{"compound": "InGaZnO4 (amorphous, low density, 5.24 g/cm³)", "system": "O atom (neighbours Ga at 1.87 Å (which has 4 O), Zn at 1.88 Å (4 O), In at 2.07 Å (3 O); 3.45 Å from the defect) at an O vacancy holding one H (charge 0; as H on metal; the missing O was bonded to 2 Ga and 2 Zn; nearest metals Ga at 1.7 Å, Zn at 2.5 Å, Ga at 2.9 Å, In at 3.3 Å and Zn at 3.5 Å)", "method": "LAK on r2SCAN geometries", "remark": "not checked against measurements; a learned potential made the glass; this form is never the stable one in HSE06", "A_iso(¹⁷O) [MHz]": -50.2, "smallest-magnitude principal value of the ¹⁷O hyperfine tensor [MHz]": -41.0, "¹⁷O hyperfine coupling A_yy (intermediate-magnitude principal value) [MHz]": -41.2, "oxygen-17 principal hyperfine parameter A of largest magnitude [MHz]": -68.6}
{"compound": "amorphous Ga-Zn-O with Ga:Zn = 1:1", "system": "O atom (neighbours Ga at 1.90 Å (which has 4 O), Ga at 1.91 Å (3 O), Zn at 2.04 Å (4 O), Zn at 2.30 Å (5 O); 2.41 Å from the defect) at an O vacancy (charge +1; the missing O was bonded to 2 Ga and 1 Zn; nearest metals Ga at 1.6 Å, Zn at 2.6 Å, Ga at 2.7 Å, Ga at 3.1 Å and Zn at 3.2 Å)", "method": "LAK on r2SCAN geometries", "remark": "not checked against measurements; a learned potential made the glass; this form is never the stable one in HSE06", "A_iso(¹⁷O) [MHz]": -98.0, "smallest-magnitude principal value of the ¹⁷O hyperfine tensor [MHz]": -88.0, "¹⁷O hyperfine coupling A_yy (intermediate-magnitude principal value) [MHz]": -88.0, "oxygen-17 principal hyperfine parameter A of largest magnitude [MHz]": -118}